compound  case  functional  remark  oxygen K-edge photoabsorption onset (defined by σ reaching 0.25 Mb) [eV]  O K-edge XAS centroid (528–548 eV) [eV]  X-ray absorption peak energy E_p (O K edge, 1st of 2 peaks) [eV]  absorption peak position E_peak at the O K edge (peak 2 of 2) [eV]
amorphous InGaZnO4 (cooled at 3 K/ps)  O atom (neighbours Ga at 1.87 Å (which has 4 O), Zn at 1.99 Å (4 O), In at 2.04 Å (5 O)), defect-free, quenched sample 2, 1 eV broadening, energy scale calibrated to ZnO's measured peak  r2SCAN with half a core hole  such values missed their lab check; a learned potential made the glass  531.50  538.63  535.7  544.4